First-principles data

Crystal, Symmetry, Functional, CIELAB lightness L*, CIE 1976 a* coordinate, "CIELAB b* (+ yellow, − blue)", CIELAB chroma
Pt₆Bi₂As, No. 12, r2SCAN meta-GGA, 81, -1, 1, 2